Within r2SCAN meta-GGA, MnIr3 in R-3m is found to have a G of 181 GPa and a Young's modulus of 449 GPa.

AlCo₃Zr₂ in R3̄m was studied in r2SCAN meta-GGA, where its G equals 45 GPa and its Young's modulus equals 120 GPa.

Within r2SCAN meta-GGA, HfTi4As3 in Pnma is found to have a G of 62 GPa and a Young's modulus of 163 GPa.

Within r²SCAN+U, CuLu₃O₆ in P1̄ is found to have a G of 76 GPa and a Young's modulus of 197 GPa.

Within r2SCAN meta-GGA, Ca2CuNiN2 in P42/mnm is found to have a G of 55 GPa and a Young's modulus of 141 GPa.

Zr4V3CrAs4 in Pm was studied in r2SCAN meta-GGA, where its G equals 91 GPa and its Young's modulus equals 224 GPa.

Within r2SCAN meta-GGA, Al₁₂Be₂Na₂Ni₇O₃₆Sc in P3 is found to have a G of 122 GPa and a Young's modulus of 305 GPa.

Within r2SCAN meta-GGA, CFeZr₃ in Cmcm is found to have a G of 72 GPa and a Young's modulus of 181 GPa.

Within r2SCAN meta-GGA, Cu₄HfMg in F4̄3m is found to have a G of 66 GPa and a Young's modulus of 170 GPa.

Within r2SCAN meta-GGA, KLiO2 in C2/m is found to have a G of 23 GPa and a Young's modulus of 59 GPa.

B₂BeO₄ in R3̄ was studied in GGA-PBEsol, where its G equals 161 GPa and its Young's modulus equals 400 GPa.

Within r²SCAN+rVV10, CuIn₂LiTe₄ in Pc is found to have a G of 15 GPa and a Young's modulus of 41 GPa.